Simulation summary

* half-Heusler GeHfPt, +3.6% axial strain in the [001] direction: PET-OMAD-S (machine-learned potential) E_strain 8.626 meV atom⁻¹, uniaxial stress (+ tensile, − compressive) 4.064 GPa
* Ga2Al2Te3S3 (space group Cm): SCAN+rVV10 energy of mixing ΔE_mix (reference states: GaAlS₃ and GaAlTe₃, both in space group Cmc21) 51.52 meV atom⁻¹
* CoAgTe4 (space group P2/m), at 1 GPa: TM mean atomic volume 24 Å³ per atom
* Mg2Si (space group Fm-3m), -1.2% uniaxial strain along [001]: r²SCAN wavenumber of the lowest-lying optical phonon at the Brillouin zone centre (negative if imaginary) 263.2 1/cm
* tetragonal AlAuSe₂ (space group No. 122): SevenNet-l3i5 (machine-learned potential) mean atomic volume 25 Å³ per atom
* orthorhombic Al₂Cu₅Zn (space group No. 65), with the lattice vectors of Ni₅ZnAl₂: PBEsol electronic DOS in a window of about ±0.2 eV centered on the Fermi energy 0.233 states/eV per atom
* Y2OH4 (space group R-3m): HSEsol wavenumber of the lowest-lying optical phonon at the Brillouin zone centre (negative if imaginary) 120.7 1/cm
* monoclinic F₅S₂Si (space group No. 12): r2SCAN+D3(BJ) S–neighbour distance averaged over the 4 closest atoms 2.415 Å